Computed values

With PBE, we obtain for Hf4ZrC2N3 (space group Imm2) (+1% isotropic strain within the (001) plane) a length of lattice vector a of 3.297 Å, a unit cell dimension b of 4.635 Å, a length of lattice vector c of 16.21 Å, a mass per unit volume of 11.68 g/cm^3, a nearest-neighbor distance averaged over all atoms of 2.281 Å and a min. Zr–1NN distance of 2.318 Å.
Calculations on Ga5As4Sb (space group R3m) (-1% isotropic strain within the (10-10) plane) with vdW-DF-C09 yield an E_strained − E_unstrained of 1.795 meV atom⁻¹ and an avg. in-plane stress (+ = tension) of -1.263 GPa.
Calculations on magnesium zinc oxide (Mg3Zn2O5) (space group R-3m) ([1-100]–[11-20] shear strain: +3.38%) with PBEsol yield an E_strained − E_unstrained of 3.542 meV atom⁻¹ and a τ of 3.561 GPa.
Calculations on a sheet of GeSb2Se2Te2 with HSE06@PBE (remark: doubtful) yield an electron affinity (EA) of 3.87 eV.